## orthorhombic perovskite NaSbO3, initial structure: Pnma
r2SCAN+D3(BJ) results
theoretical energy band gap: 2.18 eV
experiment: NaSbO3 (ilmenite, R-3): band gap = 3.6 eV

## orthorhombic NiCoW2 [Pmmm, orthorhombic], (001)-plane biaxial strain: +2.25%, cell clamped out of plane
PW91 results
theoretical energy band gap: 0.00 eV

## GeSnO2 [P4mm]
PBE0@PBE results
theoretical energy band gap: 2.22 eV

## Cd [I4/mmm]
r2SCAN results
theoretical energy band gap: 0.00 eV
experiment: Cd (phase not stated): band gap = 0 eV (metallic, no gap)

## tetragonal HgAg2GeS4 [I-4, tetragonal]
PBE0@PBE results
theoretical energy band gap: 2.09 eV

## quartz (SiO2) [P3221, trigonal], pressure: 4.5 GPa
GW (G0W0@PBE) results
theoretical energy band gap: 9.32 eV
experiment: SiO2 (quartz, P3121) at ambient pressure: band gap = 9.0 eV (approximate)

## cubic PbCs2GeI6 [Fm-3m, cubic]
HSE06@PBE results
theoretical energy band gap: 1.17 eV

## monoclinic Ta3HfC4 [C2/m, monoclinic], ε_biax = +2% in the (100) plane
r2SCAN results
theoretical energy band gap: 0.00 eV

## Na8InHg3Pb4 [P-6m2], +3% biaxial strain in the (0001) plane
PBEsol+D3(BJ) results
theoretical energy band gap: 0.00 eV

## rhombohedral ordered Mg0.6Zn0.4O [R-3m, rhombohedral], [1-100], [11-20] shear strain component = +3.38%
PBEsol results
theoretical energy band gap: 2.33 eV

## rhombohedral Hf3Na2Cl8 [R3m, rhombohedral]
PBE0@PBE results
theoretical energy band gap: 1.67 eV

## cubic NaF [Pm-3m, cubic]
PBE results
theoretical energy band gap: 5.66 eV
experiment: NaF (NaCl structure, Fm-3m): band gap = 11.6 eV

## trigonal ordered In0.75Ga0.25Se0.75S0.25 [P3m1, trigonal], (0001)-plane biaxial strain: +2%, cell clamped out of plane
PBE+D3(BJ) results
theoretical energy band gap: 0.21 eV

## B20 MnSi [P213], +1.6% uniaxial strain along [111], other dimensions held
PBE results
theoretical energy band gap: 0.00 eV
experiment: unstrained MnSi (P213): band gap = 0 eV (a metal, no gap)

## BeTeO4 [I-4], +5.4% shear strain between [100] and [001]
GLLB-SC results
theoretical energy band gap: 5.53 eV

## trigonal ordered In0.5Ga0.5S0.5Se0.5 [P3m1, trigonal], ε_biax = +1.5% in the (0001) plane
HSE06@PBE results
theoretical energy band gap: 1.07 eV